Calculated properties

According to r²SCAN, the 12 Zn atoms in amorphous In-Ga-Zn oxide (In:Ga:Zn = 1:4:1) (defect-free, quenched sample 7) (remark: not checked against measurements; a learned potential made the glass) has a SD over atoms of the Zn 1s chemical shift (initial state) of 0.38 eV, a lowest initial-state Zn 1s core-level shift (CLS) with respect to the mean binding energy of -0.55 eV and an initial-state EB,max − ⟨EB⟩ for the Zn 1s level of these atoms of 0.70 eV.